Task: estimate the WC result for orthorhombic ordered In0.25Al0.75P (Amm2) (under biaxial strain of -2% in the (100) plane).
Answer: volume per atom 21.4 A^3/atom

Task: estimate the HSE06 hybrid DFT result for Ca3AsBrCl2 (P4/mmm) (on the lattice of Ca3PBrCl2).
Answer: theoretical band-gap energy 2.57 eV

Q: What does MS0 give for tetragonal ScCs2I5 (P4/mmm)?
A: The formation energy from the elements is -1.65 eV per atom.

Task: estimate the r²SCAN+D3(BJ) result for monoclinic Si2HCl5 (P21/c) (uniaxial [001] strain of +1.2%).
Answer: volume per atom 26.3 A^3/atom

Q: What does r2SCAN meta-GGA give for hexagonal SnCu2Sb (P-6m2)?
A: The electronic DOS in a window of about ±0.2 eV centered on the Fermi energy is 0.367 states/eV per atom.

Q: What does GGA-PBEsol give for orthorhombic Bi2Se3 (Pnma)?
A: The theoretical min. direct gap is 0.902 eV.
Experimentally, Bi2Se3 (tetradymite, R-3m) has a band gap of 0.27 eV (298 K).

Task: estimate the SevenNet-l3i5 (machine-learned potential) result for tetragonal Al5PtRu5Nb (I-4m2).
Answer: Hill shear modulus 64.06 GPa, VRH-averaged elastic modulus E 174.5 GPa, elastic constant C11 305.1 GPa, elastic constant C12 160.3 GPa, elastic constant C13 173.6 GPa and elastic constant C33 277.2 GPa

Q: What does r2SCAN meta-GGA give for cubic PbCo2Mn (Fm-3m)?
A: The volume per atom is 14.1 A^3/atom.

Task: estimate the SOGGA result for monoclinic CrTa2HfC4 (C2/m).
Answer: total magnetic moment per atom 0.26 μ_B/atom

Q: What does GGA-PBEsol give for orthorhombic La4PSbAs2 (Cmmm) (under biaxial strain of -2.25% in the (001) plane)?
A: The volume per atom is 28.4 A^3/atom.

Task: estimate the HSE06 hybrid DFT result for hexagonal silica (P6322) (remark: doubtful).
Answer: hole eff. mass (directional harmonic avg.) 1.601 m0

Q: What does GGA-PBEsol give for tetragonal AgPt6Fe (I4/mmm)?
A: The crystal density is 18.73 g/cm3, the nearest-neighbor distance averaged over all atoms is 2.754 Å, the lattice parameter along the a axis is 5.514 Å, the lattice parameter c is 7.782 Å and the mean distance d_avg of the 12 nearest atoms from the Ag site is 2.755 Å.

Task: estimate the r2SCAN meta-GGA result for tetragonal NiPdSi (P4/nmm).
Answer: electronic DOS in a window of about ±0.2 eV centered on the Fermi energy 0.131 states/eV per atom, Hill shear modulus 79.00 GPa, VRH-averaged elastic modulus E 209.6 GPa, elastic constant C11 257.1 GPa, elastic constant C12 172.6 GPa and elastic constant C13 150.5 GPa

Q: What does GGA-PBEsol give for rhombohedral AuRuF6 (R-3)?
A: The maximum local spin moment is 1.846 μB.

Task: estimate the LDA (VWN) result for rhombohedral GeSi2C2 (R3m) (fixed SnSi2C2 cell).
Answer: electronic DOS in a window of about ±0.2 eV centered on the Fermi energy 0.125 states/eV per atom

Task: estimate the r2SCAN meta-GGA result for hunchunite (PbAu2) (under biaxial strain of -0.5% in the (001) plane).
Answer: crystal density 15.40 g/cm3, nearest-neighbor distance averaged over all atoms 2.994 Å, d_min(Pb–first shell) 3.322 Å, longest Pb bond length in the first coordination shell 3.479 Å and ε_⊥ (normal to the (001) plane) 0.613 %

Q: What does PET-MAD-S 1.6 (machine-learned potential) give for cubic HgIr7 (Fm-3m) (under biaxial strain of -1% in the (111) plane)?
A: The E_strain is 5.328 meV atom⁻¹ and the average in-plane stress (tensile positive) is -5.894 GPa.

Q: What does AM05 give for rhombohedral CsBrF2 (R-3m)?
A: The theoretical min. direct gap is 3.240 eV.

Q: What does HSEsol give for orthorhombic In2FeYb (Cmcm)?
A: The total magnetic moment per atom is 0.69 μ_B/atom.

Q: What does PBEsol+DMFT give for monoclinic Co3Pt2Mn (C2/m) (+1.5% uniaxial deformation along [010], cell otherwise fixed)?
A: The largest lasting magnetic moment of any d shell in the paramagnetic regime is 3.340 μB and the largest equal-time local magnetic moment of any d shell is 3.563 μB.

Q: What does GGA-PBEsol give for monoclinic Al4CuPt2 (C2/m) (remark: without LO-TO splitting)?
A: The highest phonon wavenumber at q = 0 (without LO–TO splitting) is 360 1/cm.

Task: estimate the HSE06 hybrid DFT result for monoclinic PdNi3PtZr (Cm) (Cm site ordering, fraction of unlike pairs = 42%) (remark: doubtful: it includes the strain energy of another functional's geometry).
Answer: energy relative to the R3m ordering -5.242 meV atom⁻¹

Task: estimate the r²SCAN+rVV10 result for rhombohedral GeAs2Te4 (R-3m) (under biaxial strain of +0.5% in the (0001) plane).
Answer: volume per atom 27.9 A^3/atom

Q: What does rVV10 give for triclinic C16H22Br6F2N2Si (P-1)?
A: The formation energy from the elements is -0.36 eV per atom.